DFT results

Within HSE06, PbGe2O6 in C2/m, #12 is found to have a computed bandgap energy of 1.77 eV.